Calculated properties

According to B1WC, ZnHg₄SeTe₄ (#1) (remark: doubtful: it includes the strain energy of another functional's geometry) has an E_mix (ref. Zn₅SeTe₄ and Hg₅SeTe₄, both I4̄) of 3.540 meV/atom.

According to HSE06, Zn₄HgSeTe₄ (#1) (remark: doubtful: it includes the strain energy of another functional's geometry) has an E_mix (ref. Zn₅SeTe₄ and Hg₅SeTe₄, both I4̄) of 4.117 meV/atom.